T-phase (P42/nmc) HfO₂ (001) film with 5 layers of metal ions and vacuum on both sides, indices in the a, b, c = 3.6, 3.6, 5.2 Å setting, adsorbate-free
functional: r²SCAN+rVV10
remark: not checked against measurements; it may have no barrier to the lower form; only metastable
surface stress along the cell's 5.04 Å edge (positive if tensile): 2.26 N/m
surface stress perpendicular to the cell's 5.04 Å edge (positive if tensile): 2.26 N/m
magnitude of the shear surface stress along the cell's 5.04 Å edge: 0.03 N/m